scandium zirconium nitride (Sc4ZrN5) [I4/m], +0.5% (100) biaxial strain by DFT-PBEsol => DOS near E_F (about ±0.2 eV) 0.143 states/eV per atom, E_strained − E_unstrained 0.895 meV atom⁻¹, average in-plane stress (tensile positive) 2.536 GPa
hafnium zirconium nitride (Hf2ZrN) [Cmmm] by MS1 => DOS near E_F (about ±0.2 eV) 0.402 states/eV per atom, average electron speed at the Fermi level 4.388 10⁵ m/s
intermetallic NbPt [Pm-3m] by DFT-r2SCAN => DOS near E_F (about ±0.2 eV) 1.455 states/eV per atom, average electron speed at the Fermi level 4.559 10⁵ m/s
intermetallic Sr3Zn2Sn2 [Immm], +1.5% (001) biaxial strain by BEEF-vdW => DOS near E_F (about ±0.2 eV) 0.442 states/eV per atom, E_strained − E_unstrained 2.658 meV atom⁻¹, average in-plane stress (tensile positive) 0.956 GPa
intermetallic PdAl6 [P4/mmm] by TPSS => DOS near E_F (about ±0.2 eV) 0.415 states/eV per atom
intermetallic Rh7Al [Fm-3m] by N12 => DOS near E_F (about ±0.2 eV) 1.035 states/eV per atom
cobalt titanium sulfide (CoTi2S4) [C2/m], pressurized to 6 GPa by DFT-r2SCAN => DOS near E_F (about ±0.2 eV) 0.552 states/eV per atom
mercury beryllium telluride (Hg2BeTe3) [I4/mmm] by DFT-PBEsol => DOS near E_F (about ±0.2 eV) 0.473 states/eV per atom, modulus of rigidity (Hill average) 22.17 GPa, isotropic Young's modulus in the Voigt–Reuss–Hill (VRH) scheme 59.22 GPa, stiffness matrix element C11 93.37 GPa, stiffness matrix element C12 53.53 GPa, stiffness matrix element C13 38.27 GPa
ZrTe2 [P-3m1] by optB88-vdW => DOS near E_F (about ±0.2 eV) 0.289 states/eV per atom, average electron speed at the Fermi level 3.975 10⁵ m/s
CoPtGeSi [P4mm] by DFT-r2SCAN => DOS near E_F (about ±0.2 eV) 0.593 states/eV per atom, average electron speed at the Fermi level 3.241 10⁵ m/s, modulus of rigidity (Hill average) 53.33 GPa, isotropic Young's modulus in the Voigt–Reuss–Hill (VRH) scheme 145.5 GPa, stiffness matrix element C11 187.9 GPa, stiffness matrix element C12 167.3 GPa
intermetallic TiNi6Pb [P4/mmm], at the lattice parameters of TiNi6Ge by rMS-RPBEl => DOS near E_F (about ±0.2 eV) 0.430 states/eV per atom
NiSrBaSbO6 [F-43m], -1% (001) biaxial strain by BLYP => DOS near E_F (about ±0.2 eV) 0.174 states/eV per atom
intermetallic RhPd8 [I4/mmm] by SCAN => DOS near E_F (about ±0.2 eV) 2.077 states/eV per atom
intermetallic Co2NiSn [P4/mmm], at the lattice parameters of Pd2NiSn by DFT-PBEsol => DOS near E_F (about ±0.2 eV) 1.731 states/eV per atom, average electron speed at the Fermi level 1.355 10⁵ m/s, degree of spin polarisation around E_F -75.28 %, maximum spin magnetic moment on a single atom 1.203 μ_B
Au8In [I4/mmm], on the lattice of Pd8In by DFT-r2SCAN (remark: doubtful) => DOS near E_F (about ±0.2 eV) 0.278 states/eV per atom
NiPtCuAl3 [Pmm2], at 7.5 GPa by HSEsol => DOS near E_F (about ±0.2 eV) 0.268 states/eV per atom
intermetallic Ba2NiAl [R3m] by SOGGA => DOS near E_F (about ±0.2 eV) 1.063 states/eV per atom, average electron speed at the Fermi level 3.000 10⁵ m/s
NiPdYBaO5 [P4mm] by SOGGA => DOS near E_F (about ±0.2 eV) 0.281 states/eV per atom
strontium oxide (SrO4) [C2/c] by OFR2 => DOS near E_F (about ±0.2 eV) 1.053 states/eV per atom
LaAu2Hg2 [I4/mmm] by DFT-r2SCAN => DOS near E_F (about ±0.2 eV) 0.479 states/eV per atom
intermetallic Au2CuBi [P4/mmm] by DFT-HSE06 => DOS near E_F (about ±0.2 eV) 0.276 states/eV per atom, average electron speed at the Fermi level 9.816 10⁵ m/s
intermetallic Cr2MoCo5 [Cmmm] by r2SCAN+rVV10 => DOS near E_F (about ±0.2 eV) 1.109 states/eV per atom
InGaNSb [P3m1], at 3 GPa by v2-sregTM => DOS near E_F (about ±0.2 eV) 0.259 states/eV per atom
plutonium rhodium silicide (PuRh2Si2) [I4/mmm], +3% (100) biaxial strain by DFT-r2SCAN (remark: not the ground state) => DOS near E_F (about ±0.2 eV) 0.705 states/eV per atom, degree of spin polarisation around E_F 44.53 %, maximum spin magnetic moment on a single atom 5.154 μ_B, E_strained − E_unstrained 14.52 meV atom⁻¹, average in-plane stress (tensile positive) 5.907 GPa